Computed values

Compound & Space group & System & Functional & Remark & Result \\
\hline
intermetallic YLaInSn & No. 216 & on the lattice of CaLaInSn & LDA (VWN) & - & electronic density of states near the Fermi level (within about 0.2 eV) 0.852 states/eV per atom; ⟨vF⟩ 4.069 10⁵ m/s \\
B19 IrW & No. 51 & -0.75% biaxial strain in the (010) plane & r²SCAN+rVV10 & - & electronic density of states near the Fermi level (within about 0.2 eV) 0.578 states/eV per atom; ⟨vF⟩ 6.085 10⁵ m/s; strain energy per atom 4.263 meV per atom; mean in-plane stress (negative in compression) -6.158 GPa \\
intermetallic IrAgCu3 & No. 8 & +3.6% biaxial strain in the (001) plane, other dimensions held & HSE06 & - & electronic density of states near the Fermi level (within about 0.2 eV) 0.424 states/eV per atom; strain energy per atom 39.29 meV per atom; mean in-plane stress (negative in compression) 11.44 GPa \\
Al4NAs3 & Amm2 & +1% biaxial strain in the (001) plane & PBEsol & doubtful: the average over energy may be far from the value at the Fermi level itself, and can even change the other way & electronic density of states near the Fermi level (within about 0.2 eV) 0.134 states/eV per atom \\
intermetallic SrLa2Cu & No. 99 & - & PBEsol+D3(BJ) & - & electronic density of states near the Fermi level (within about 0.2 eV) 1.065 states/eV per atom; ⟨vF⟩ 2.955 10⁵ m/s \\
Zr6AgP2 (zirconium silver phosphide) & No. 189 & - & r2SCAN & - & electronic density of states near the Fermi level (within about 0.2 eV) 0.799 states/eV per atom \\
LuAuGe (lutetium gold germanide) & No. 186 & - & PBEsol & - & electronic density of states near the Fermi level (within about 0.2 eV) 0.204 states/eV per atom; isotropically averaged Drude plasma energy 1.704 eV; ħω_p,ab 1.878 eV; Drude ħω_p (c-axis component) 1.288 eV; mean ρ0 × λ over crystal directions 78.76 10⁻¹⁶ Ω m²; (ρλ)_ab 67.77 10⁻¹⁶ Ω m² \\
CoN & F-43m & - & LDA & - & electronic density of states near the Fermi level (within about 0.2 eV) 0.691 states/eV per atom; ⟨vF⟩ 5.129 10⁵ m/s \\
In3Te4 (indium telluride) & No. 166 & +1.5% uniaxial strain along [1-100], other dimensions held & rVV10 & - & electronic density of states near the Fermi level (within about 0.2 eV) 0.283 states/eV per atom; strain energy per atom 1.429 meV per atom; axial stress under uniaxial loading (tensile positive) 0.921 GPa \\
BaZnAgGe2 (barium zinc silver germanide) & No. 119 & - & BEEF-vdW & - & electronic density of states near the Fermi level (within about 0.2 eV) 0.306 states/eV per atom \\
intermetallic TiIrRhCd & No. 119 & on the lattice of TiIrRhIn & r²SCAN+SOC & - & electronic density of states near the Fermi level (within about 0.2 eV) 0.420 states/eV per atom; ⟨vF⟩ 5.527 10⁵ m/s \\
B2La2NiPdRh4 & No. 139 & +3% uniaxial strain along [001] & PBEsol & - & electronic density of states near the Fermi level (within about 0.2 eV) 0.200 states/eV per atom; strain energy per atom 9.071 meV per atom; axial stress under uniaxial loading (tensile positive) 6.369 GPa \\
TiTa3Si2 (titanium tantalum silicide) & No. 42 & - & r²SCAN+SOC & - & electronic density of states near the Fermi level (within about 0.2 eV) 0.573 states/eV per atom \\
Cu5SbTe2 & No. 139 & - & LDA & - & electronic density of states near the Fermi level (within about 0.2 eV) 0.403 states/eV per atom \\
LaYAl2 & P4/mmm & - & WC & - & electronic density of states near the Fermi level (within about 0.2 eV) 0.417 states/eV per atom \\
ScTe (scandium telluride) & No. 187 & - & r2SCAN & - & electronic density of states near the Fermi level (within about 0.2 eV) 1.339 states/eV per atom; ⟨vF⟩ 2.576 10⁵ m/s; isotropically averaged Drude plasma energy 3.511 eV; ħω_p,ab 3.587 eV; Drude ħω_p (c-axis component) 3.355 eV; mean ρ0 × λ over crystal directions 12.41 10⁻¹⁶ Ω m² \\